{"formula": "In8Bi3", "sg": "C2/m", "xc": "r²SCAN+rVV10", "In 5s contribution to N(E_F) in states per eV per In atom": 0.13, "In 5p contribution to N(E_F) in states per eV per In atom": 0.32, "Bi 6s contribution to N(E_F) in states per eV per Bi atom": 0.045, "Bi 6p contribution to N(E_F) in states per eV per Bi atom": 0.45}
{"formula": "Y2NiIrAl", "sg": "Imm2", "xc": "r2SCAN meta-GGA", "density of states at the Fermi energy including spin-orbit interaction [per eV per atom]": 0.73, "atomization energy per atom with SOC [eV atom⁻¹]": 5.30}
{"formula": "CsMnCmSe3", "sg": "Cmcm", "xc": "r²SCAN+rVV10", "calculated energy gap including spin-orbit interaction [eV]": 1.98}
{"formula": "Na2AgHgF8", "sg": "P-1", "xc": "r2SCAN meta-GGA", "μ_0M [T]": 0.071}
{"formula": "MgPt12In3", "sg": "P4/mmm", "xc": "r2SCAN meta-GGA", "mean Bader basin volume V_Bader of Mg [Å³]": 4.9, "mean Bader basin volume V_Bader of Pt [Å³]": 17.6, "mean Bader basin volume V_Bader of In [Å³]": 12.7}
{"formula": "Ag2CdGeTe3Se", "sg": "Cm", "xc": "r²SCAN+rVV10", "calculated minimum direct energy gap [eV]": 0.29, "calculated energy gap including spin-orbit interaction [eV]": 0.13}
{"formula": "ZrTi3N", "sg": "Pm-3m", "xc": "r2SCAN meta-GGA", "calculated band gap [eV]": 0.00}
{"formula": "Sc4Co3Zn", "sg": "P4/mmm", "xc": "r2SCAN meta-GGA", "volume [A^3/atom]": 16.4}
{"formula": "TlBa2PuO6", "sg": "C2/m", "xc": "r²SCAN+U", "V_zz(Tl) [×10²¹ V/m²]": -9.03, "Tl quadrupolar asymmetry parameter η_Q": 0.49, "V_zz(Ba) [×10²¹ V/m²]": -9.23, "Ba quadrupolar asymmetry parameter η_Q": 0.89, "magnitude of e²qQ/h at the Ba site [MHz]": 52.7, "max. NQR freq. (Ba) [MHz]": 29.6}
{"formula": "Zr3As2P", "sg": "P-3m1", "xc": "r2SCAN meta-GGA", "Zr 4d contribution to N(E_F) in states per eV per Zr atom": 0.80, "As 4s contribution to N(E_F) in states per eV per As atom": 0.010, "As 4p contribution to N(E_F) in states per eV per As atom": 0.13, "P 3p contribution to N(E_F) in states per eV per P atom": 0.10}
{"formula": "Li2NpPuS4", "sg": "P2/m", "xc": "r2SCAN meta-GGA", "mean Bader basin volume V_Bader of Li [Å³]": 4.1, "mean Bader basin volume V_Bader of Np [Å³]": 20.4, "mean Bader basin volume V_Bader of Pu [Å³]": 20.2, "mean Bader basin volume V_Bader of S [Å³]": 31.0}
{"formula": "Cs2RbGe2Cl7", "sg": "C2/m", "xc": "r²SCAN+rVV10", "energy offset between the first and second valence bands [eV]": 0.46}
{"formula": "PdAg4Au5", "sg": "P-1", "xc": "r2SCAN meta-GGA", "Drude plasma frequency [eV]": 7.27, "root-mean-square Fermi velocity [×10⁵ m/s]": 11.2, "ρ_0λ product [×10⁻¹⁶ Ω m²]": 10.7, "minimum plasma energy ħω_p [eV]": 7.17, "Drude plasma energy (maximum over directions) [eV]": 7.34, "best-axis ρλ [×10⁻¹⁶ Ω m²]": 10.4}
{"formula": "FrIn5S8", "sg": "C2/m", "xc": "HSE06 hybrid DFT", "calculated band gap [eV]": 2.26}
{"formula": "PdGaGe", "sg": "F-43m", "xc": "r2SCAN meta-GGA", "reflectivity at 450 nm [%]": 66, "reflectivity at 550 nm [%]": 58, "reflectivity at 633 nm [%]": 52, "reflectivity at 650 nm [%]": 52}
{"formula": "Y2NiSb", "sg": "Pnma", "xc": "r2SCAN meta-GGA", "distance between nearest nickel atoms [Å]": 2.48, "shortest Ni–Sb distance [Å]": 2.60, "shortest Y–Ni distance [Å]": 2.70}